Calculations on the (101) surface plane of ZrTaC2 [No. 129] (9.1 Å thick layer) with DFT-r2SCAN yield a density of states within about 0.2 eV of the Fermi level of 0.230 states/eV per atom.